Al₂AuBaGe(1 0 0) in I4mm, 6.6 Å slab / DFT (r2SCAN) / mean distance to the nearest neighbour: 2.762 Å / distance between the film's outermost nuclei: 4.696 Å / shortest distance between two atoms: 2.559 Å
MoNb₄S₁₀ in R3m, neutral Nb vacancy (site 3 of 4), simulation box of 45 atoms / HSE06+D3(BJ) / density of states within about 0.4 eV of the Fermi level: 0.405 states/eV per atom
ordered Mg₀.₅Zn₀.₅Hf₀.₅Zr₀.₅ in P4mm / DFT-PBEsol / elastic constant C13: 66.45 GPa / elastic constant C33: 119.3 GPa / elastic constant C44: 64.36 GPa / Poisson's ratio (Hill average): 0.275 / longitudinal speed of sound in a polycrystal: 4.281 km/s / transverse speed of sound in a polycrystal: 2.387 km/s
Ni₃Pt₄Fe₂(1 0 0) in C2/m, 7.8 Å slab / DFT-PBEsol / work function: 4.66 eV
Ca3Zn9InGa2 in Fmm2 / DFT-PBEsol / energy of formation: -0.26 eV per atom
Pd4Pt4Zn3 in Cm / DFT (r2SCAN) / mean distance from Pd to its 12 nearest neighbours: 2.752 Å / mean distance from Pt to its 12 nearest neighbours: 2.751 Å
ordered Zn₀.₆Hg₀.₄Se₀.₄Te₀.₆ in Cm / OFR2 (remark: doubtful: it includes the strain energy of another functional's geometry) / energy of formation: -0.40 eV per atom
VSc₂O₅ in I4̄, Sb atom occupying a vanadium lattice site (4-fold site), site fraction 1/5 / DFT-PBEsol (remark: doubtful: the smearing may have much effect on the result) / net spin moment of the cell: 4.917 μB / largest spin moment on one atom: 0.900 μB